## AgCu2SbS4 (space group I-42m), (001) surface, ending in half a plane of Cu over 2 S
DFT-r2SCAN results
tensile surface stress averaged over directions: -0.1 N/m